Task: estimate the DFT-PBEsol result for intermetallic TaPtAl2 [Pmc21].
Answer: mean density of states in a window of roughly ±0.2 eV centred on E_F 0.501 states/eV per atom

Task: estimate the DFT (LDA) result for δ-TiH2 [Fm-3m] (-2.4% uniaxial strain along [111]).
Answer: mean density of states in a window of roughly ±0.2 eV centred on E_F 0.508 states/eV per atom, ⟨v_F⟩ 2.075 10⁵ m/s, E(ε) − E(0) -1.009 meV per atom and uniaxial stress σ (positive in tension) 0.457 GPa

Q: What does optB88-vdW give for intermetallic CaCdSn2 [P4/mmm]?
A: The mean density of states in a window of roughly ±0.2 eV centred on E_F is 0.445 states/eV per atom.

Q: What does DFT-PBEsol give for a freestanding sheet of SnZrSe2Te2?
A: The mean density of states in a window of roughly ±0.2 eV centred on E_F is 0.284 states/eV per atom.

Task: estimate the LAK result for Sb3InO4Te2 [Amm2] (at 8 GPa).
Answer: mean density of states in a window of roughly ±0.2 eV centred on E_F 0.066 states/eV per atom

Task: estimate the SCAN result for NbOsO4 [Cmmm].
Answer: mean density of states in a window of roughly ±0.2 eV centred on E_F 0.448 states/eV per atom

Task: estimate the DFT (r2SCAN) result for HfNiSi2 [P4/mmm].
Answer: mean density of states in a window of roughly ±0.2 eV centred on E_F 0.422 states/eV per atom and ⟨v_F⟩ 5.427 10⁵ m/s

Task: estimate the DFT-PBE result for intermetallic Ti2TaMoRu4 [P4/mmm].
Answer: mean density of states in a window of roughly ±0.2 eV centred on E_F 1.127 states/eV per atom

Task: estimate the PBEsol+U result for MgSc [Pm-3m] (on the lattice of MgEr).
Answer: mean density of states in a window of roughly ±0.2 eV centred on E_F 1.315 states/eV per atom and ⟨v_F⟩ 3.068 10⁵ m/s

Task: estimate the vdW-DF result for MoVGeSi3 [Amm2].
Answer: mean density of states in a window of roughly ±0.2 eV centred on E_F 0.390 states/eV per atom

Task: estimate the DFT-PBEsol result for CuTaRuCo5 [Pmm2].
Answer: mean density of states in a window of roughly ±0.2 eV centred on E_F 1.228 states/eV per atom, spin polarization P close to the Fermi level -44.25 % and highest spin magnetic moment among all atomic sites 1.607 μ_B

Task: estimate the DFT-PBE result for intermetallic YPt2Ga2 [I4/mmm] (lattice parameters set to YPt2Si2 values).
Answer: mean density of states in a window of roughly ±0.2 eV centred on E_F 0.625 states/eV per atom

Q: What does LAK give for Ca2HfNbO6 (calcium hafnium niobium oxide) [P4/mmm]?
A: The mean density of states in a window of roughly ±0.2 eV centred on E_F is 0.240 states/eV per atom.

Task: estimate the DFT-PBEsol result for intermetallic LaPd2In [P63/mmc] (pressure: 2 GPa) (remark: doubtful: the average over energy may be far from the value at the Fermi level itself, and can even change the other way).
Answer: mean density of states in a window of roughly ±0.2 eV centred on E_F 0.518 states/eV per atom

Q: What does WC give for TiTaW6 [Pmmm] (+0.8% biaxial strain in the (001) plane)?
A: The mean density of states in a window of roughly ±0.2 eV centred on E_F is 0.512 states/eV per atom.

Q: What does DFT (LDA) give for Li6CSe [P-6m2]?
A: The mean density of states in a window of roughly ±0.2 eV centred on E_F is 0.101 states/eV per atom.